amorphous In-Ga-Zn oxide (In:Ga:Zn = 2:1:3), O atom (neighbours Ga at 1.90 Å (which has 4 O), Zn at 2.04 Å (4 O), Zn at 2.19 Å (4 O), In at 2.21 Å (5 O); 2.19 Å from the defect) at an O vacancy (charge 0; the missing O was bonded to 3 In and 1 Zn; nearest metals In at 2.2 Å, In at 2.3 Å, Zn at 2.4 Å, Zn at 3.2 Å and Zn at 3.2 Å), 1 eV broadening, energy scale calibrated to ZnO's measured peak by r2SCAN with half a core hole (remark: such values missed their lab check; a learned potential made the glass; it may ionize in a larger cell; includes a lasting rearrangement of the glass) -> onset of the O K-edge absorption (where the cross-section reaches 0.25 Mb) 531.95 eV, centroid of the O K-edge absorption (over 528 to 548 eV) 538.53 eV, peak energy of the O K-edge absorption (1st of 2 peaks) 535.2 eV, peak energy of the O K-edge absorption (2nd of 2 peaks) 546.3 eV
the reactant complex of the gas-phase ligand exchange ScBr3 + In(CH3)3 → Sc(CH3)Br2 + In(CH3)2Br, singlet by ωB97X-D3(BJ) -> Sc-Br distance (bond that the reaction breaks) 2.44 Å, Sc-Br Mayer bond order (bond that the reaction breaks) 1.06, In-C distance (bond that the reaction breaks) 2.21 Å, In-C Mayer bond order (bond that the reaction breaks) 0.79, Sc-C distance (bond that the reaction forms) 2.40 Å, Sc-C Mayer bond order (bond that the reaction forms) 0.50
AlN, Be replacing Al neighboring Ca replacing Al, charge -1, spin 1/2, about C1 symmetry, nucleus: N with 1 Be at 1.80 Å and 3 Al at 1.88 to 1.89 Å, 2.62 Å from the atom with the most spin by r2SCAN on HSE06 geometries -> quadrupole coupling eQVzz/h of ¹⁴N 0.63 MHz, net spin on the atom (in its Voronoi cell) 0.120 electrons
HCOOH* on bixbyite Y2O3(111) fluorinated with 3.1 bridging F per nm², adsorbed without dissociation, 0.52/nm² by r2SCAN+rVV10 (remark: at best metastable, as a reacted form is lower in r2SCAN+rVV10) -> deformation energy of the surface 0.72 eV, deformation energy of the adsorbate 2.14 eV, interaction energy of the deformed adsorbate and surface -4.26 eV, nonlocal dispersion term of the adsorption energy -0.23 eV, zero-point energy change on adsorption 0.07 eV, highest harmonic wavenumber of the adsorbate 3785 cm-1
HCHO* → CH2* + O* on Mo(110) already carrying 1.8 × 10¹⁴ CH2CHCHCH2/cm², 1.12 nm² surface supercell by RPBE//rev-vdW-DF2 (remark: not checked against measurements; the layer has a lower arrangement that the search missed) -> reaction energy (each species adsorbed separately) -1.49 eV
carbon substituted for silicon at the Σ11 (113)[1-10] symmetrical tilt grain boundary in fluorite-structured NiSi2, 1 solute atom per 0.72 nm² by r²SCAN (remark: not checked against measurements; the solute relaxes over 1 Å off that site) -> segregation energy from its most stable form, off the lattice sites beside an empty Si site, in bulk NiSi2 (negative if bound) (most stable site) -1.91 eV
amorphous In-Ga-Zn-O (In:Ga:Zn = 1:2:1), Ga atom (bonded to 4 O; 3.59 Å from the defect) at an O vacancy (charge 0; the missing O was bonded to 1 In and 2 Ga; nearest metals Ga at 1.4 Å, Ga at 1.5 Å, In at 3.3 Å, In at 3.4 Å and Ga at 3.5 Å) by r²SCAN (remark: not checked against measurements; a learned potential made the glass; includes a lasting rearrangement of the glass; with the core hole its sign may differ) -> initial-state Ga 1s binding-energy shift (relative to its element's mean in the defect-free film) -0.20 eV, initial-state Ga 1s binding-energy shift (relative to the same atom without the defect) 0.02 eV
Zr in No. 194, diffusion of interstitial C by PBEsol on rescaled r2SCAN geometries (remark: the same calculation in r2SCAN missed its lab check on diffusivities) -> migration barrier for diffusion in three dimensions (without zero-point energy) 2.23 eV, migration barrier for diffusion in three dimensions (with zero-point energy from r2SCAN) 2.20 eV
AlSb (F-43m) with 6.25% of the Al atoms replaced by Be (1.1×10²¹ cm⁻³), regular array of uncharged dopant atoms, r2SCAN+rVV10-optimized cell of the undoped host, spin-orbit effects omitted by TASK on r2SCAN geometries (remark: the same calculation in HSE06 missed its lab check) -> optical effective mass of the holes 0.431 m_e, unscreened plasma energy 1.85 eV
MoF5(a) → MoF4(a) + F(a) on Si-terminated Mo3Si(110) predosed to a coverage of 7.4 Cl atoms/nm², 1.35 nm² surface supercell by harmonic transition-state theory on optB88-vdW//rev-vdW-DF2 (remark: the same calculation in rev-vdW-DF2 missed its lab check on clean surfaces' barriers; the saddle has no imaginary mode on a rigid slab; the layer rearranges into a higher form than its reference, and a lower one may exist; any barrier to entering the layer is left out; may be too fast, as any rise to the separated fragments isn't counted) -> log10 of the reaction probability per collision from the gas (300 °C, if the layer doesn't block it) -2.3
monoclinic ZrO2, Ta replacing Zr neighboring an O interstitial, charge 0, spin 1/2, about C1 symmetry, nucleus: Zr with 8 O at 2.05 to 2.39 Å, 2.19 Å from the atom with the most spin by r2SCAN on HSE06 geometries (remark: this charge is never the stable one) -> quadrupole coupling eQVzz/h of ⁹¹Zr 20.7 MHz, net spin on the atom (in its Voronoi cell) -0.014 electrons
aminated (001) surface of monoclinic HfO2 with 3.8 bridging NH2 and 3.8 bridging OH groups per nm², O atom (bonded to C) of intact adsorbed CO, θ = 0.95 nm⁻² by PBEsol ΔSCF on r2SCAN+rVV10 geometries (remark: not checked against measurements; the surface is metastable, as it has a lower form; less sure, as electrons probably drifted into a level that the hole pulls down) -> core-level O 1s binding-energy shift (relative to O bonded to C in gaseous CO) -3.19 eV